Simulation summary

When a (100)-oriented surface of bridgmanite (MgSiO₃) (Pnma, no. 62) (film thickness 4.9 Å) is calculated with GGA-PBEsol, the ionization potential (IP) is 5.99 eV. We ran LDA on a (101̄0)-oriented surface of 6H-ZnS (P6₃mc, no. 186) (film thickness 4.4 Å) and found that its ionization potential (IP) is 5.09 eV. In the lab, ZnS (phase not stated) shows an ionisation energy of 7.6 eV. We ran optB88-vdW on an ultrathin sheet of NbS₂Cl₂ (C2/m, no. 12) (1L nanosheet) and found that its ionization potential (IP) is 5.69 eV. When a (100)-oriented surface of Sc₅GaN₆ (C2/m, no. 12) (film thickness 20.3 Å) is calculated with vdW-DF2, the ionization potential (IP) is 3.66 eV. We ran HSE06@PBE on an ultrathin sheet of MgI₂ and found that its ionization potential (IP) is 6.85 eV. When an ultrathin sheet of H₂ZnO₂ (P3̄m1, no. 164) (1L nanosheet) is calculated with r²SCAN+D3(BJ), the ionization potential (IP) is 4.04 eV. We ran r²SCAN on a (100)-oriented surface of HfSnO₄ (P4̄2₁m, no. 113) (film thickness 9.7 Å) and found that its ionization potential (IP) is 8.22 eV. When an ultrathin sheet of InNbP₂Br₂ is calculated with GGA-PBE (remark: doubtful), the ionization potential (IP) is 5.96 eV. We ran LDA on a (010)-oriented surface of Ge₂N₂O (Cmc2₁, no. 36) (film thickness 8.8 Å) and found that its ionization potential (IP) is 6.89 eV. When a (112̄0)-oriented surface of CdBe₄S₃Se₂ (R3m, no. 160) (film thickness 3.6 Å) is calculated with GGA-PBEsol, the ionization potential (IP) is 6.46 eV. When a (110)-oriented surface of zinc blende BP (film thickness 9.6 Å) is calculated with GGA-PBE, the ionization potential (IP) is 5.58 eV. We ran HSE06 on an ultrathin sheet of Bi₂Sb₂Se₂STe₃ (remark: doubtful) and found that its ionization potential (IP) is 5.62 eV. When a sheet of BiSbTe3 (P21/m) (2 layers) is calculated with PBE0@PBE, the ionization potential (IP) is 5.17 eV. We ran GGA-PBE on the (11-20) surface of Hg2STe (R3m) (8.8 Å film) and found that its ionization potential (IP) is 5.14 eV. When an ultrathin sheet of CuI (P3m1, no. 156) (2 layers thick) is calculated with PBE+D3, the ionization potential (IP) is 4.74 eV. When CuI (F-43m) is measured, the ionisation energy is 5.2 eV. When the (001) surface of alpha-cristobalite SiO2 (P41212) (7.1 Å film) is calculated with GGA-PBE, the ionization potential (IP) is 8.09 eV. Experimentally, SiO2 (amorphous) has an ionisation energy of 9.4 eV.